Calculated properties

| Formula | Case | Method | Remark | Lowest-energy-product ΔE for the same dissociation, from separated reactants, bonding may differ from the equation [eV] |
|---|---|---|---|---|
| Al2O3 (amorphous, F coverage 7.2 nm⁻²) | etch step HCl(g) → Cl (on 1 Al) + H (on 1 O), with the surface's O-Al and O-Al parted (HCl splitting its H-Cl bond, starting over Al and O), supercell cross-section 1.11 nm² | r²SCAN+rVV10 | not checked against measurements; one patch of a glass that a learned potential made; other bonds change too; the surface is metastable, as it has a lower form | -1.58 |